According to LDA on r²SCAN+rVV10 geometries, a free-standing (110) film of 6 cation layers cut from rutile (P42/mnm) TiO2 (2×1 cell, bare, doped with 1 Ge for Ti per 38 Å² cell, dopants in the second cation layer) (remark: not checked against measurements) has a solution energy (taking up rutile GeO2 and giving off rutile TiO2) of 0.333 eV per Ge and a change in vacuum-level discontinuity on dopant incorporation (surface near the dopants minus remote surface) of -0.03 eV.